Rh(CH2CHCH2)(CO)2* → Rh(CO)2* + CH2CHCH2* on CH2CHCH2-precovered (2.0 nm⁻²) Al/Rh-terminated RhAl(110), periodic surface cell of 1.01 square nanometres | harmonic transition-state theory on RPBE//rev-vdW-DF2 (remark: the saddle has no imaginary mode on a rigid slab; the saddle is mainly another motion than the bond's breaking; may be too fast, as any rise to the separated fragments isn't counted) | log₁₀ of the forward rate constant kf (s⁻¹) at 200 °C: 3.9 | log₁₀ of the forward rate constant kf (s⁻¹) at 300 °C: 5.6 | log₁₀ of the forward rate constant kf (s⁻¹) at 400 °C: 6.7 | common logarithm of the reaction probability per surface collision from the gas phase at 300 °C, layer blocking not included: -8.4
elementary step SiHCl3* + * → SiCl3* + H* on Cu(111) | harmonic transition-state theory on optB88-vdW//rev-vdW-DF2 (remark: the same calculation in rev-vdW-DF2 missed its lab check on barriers) | log₁₀ of the forward rate constant kf (s⁻¹) at 200 °C: 8.9 | log₁₀ of the forward rate constant kf (s⁻¹) at 300 °C: 9.5 | log₁₀ of the forward rate constant kf (s⁻¹) at 400 °C: 10.0 | log10 of the backward rate constant in site⁻¹ s⁻¹ at 300 °C and unit coverages: 5.6 | log10 of the reaction probability per incident gas molecule at 300 °C: -2.4
the reaction CH3OH* → CH2OH* + H* on Mo(110) precovered with 5.3 Cl per nm², 1.12 nm² cell | harmonic transition-state theory on RPBE//rev-vdW-DF2 (remark: the barrier may be too high, as the path starts above the reactants' lowest state) | log₁₀ of the forward rate constant kf (s⁻¹) at 200 °C: 2.3 | log₁₀ of the forward rate constant kf (s⁻¹) at 300 °C: 4.2 | log₁₀ of the forward rate constant kf (s⁻¹) at 400 °C: 5.4
reaction NiCp(NO)* → Ni(cyclo[CCHCHCHCH])(NO)* + H* on Al/Ni-terminated NiAl(110) precovered with 6.4 CH3 per nm², periodic surface cell of 0.94 square nanometres | harmonic transition-state theory on r²SCAN+rVV10//rev-vdW-DF2 (remark: the same calculation in rev-vdW-DF2 missed its lab check on clean surfaces' barriers; the layer rearranges into a higher form than its reference, and a lower one may exist; may be too fast, as any rise to the separated fragments isn't counted) | log₁₀ of the forward rate constant kf (s⁻¹) at 200 °C: -8.3 | log₁₀ of the forward rate constant kf (s⁻¹) at 300 °C: -4.6 | log₁₀ of the forward rate constant kf (s⁻¹) at 400 °C: -1.9 | common logarithm of the reaction probability per surface collision from the gas phase at 300 °C, layer blocking not included: -6.1